DFT results

compound & space group & system & functional & result \\
\hline
double perovskite NaSm$_2$IrO$_6$ & - & - & r2SCAN & rms vibrational amplitude of sodium along a single axis at T = 298 K 0.086 Å; rms vibrational amplitude of samarium along a single axis at T = 298 K 0.076 Å; rms vibrational amplitude of iridium along a single axis at T = 298 K 0.059 Å; rms vibrational amplitude of oxygen along a single axis at T = 298 K 0.087 Å \\
SrNi$_2$(AsO$_4$)$_2$ & R-3, No. 148 & - & r²SCAN+U & volume per atom 12.1 Å³ per atom \\
Ba$_3$Si$_4$P$_6$ & P2$_1$/m, No. 11 & electrons & HSE06 + spin-orbit coupling & Seebeck coefficient at 300 K and a carrier concentration of 1e+18 cm⁻³ -446 μV/K; Seebeck coefficient at 300 K and a carrier concentration of 1e+19 cm⁻³ -253 μV/K; Seebeck coefficient at 300 K and a carrier concentration of 1e+20 cm⁻³ -95 μV/K; Seebeck coefficient at 300 K and a carrier concentration of 1e+21 cm⁻³ -23 μV/K \\
iron dichloride (FeCl$_2$) & C2/m, No. 12 & - & r²SCAN+U+rVV10 and HSE06 & vibrational frequency with the highest IR intensity 194 1/cm; integrated intensity of the strongest infrared absorption band 209 km/mol; IR intensity summed over all modes 438 km/mol; maximum polar LO phonon wavenumber 302 1/cm \\